DFT results

Q: What does r²SCAN give for Sr<sub>2</sub>Ir (space group I4/mcm, tetragonal)?
A: The electronic density of states near the Fermi level (within about 0.2 eV) is 0.500 states/eV per atom and the relative total energy (Fm-3m phase taken as zero) is 6.16 meV/atom.